First-principles data

r²SCAN gives a Cl_Si center in diamond cubic silicon (charge state +2, 1 unpaired electron) (remark: its structure depends on the supercell's size) a Cl displacement from the ideal lattice site of 0.30 Å.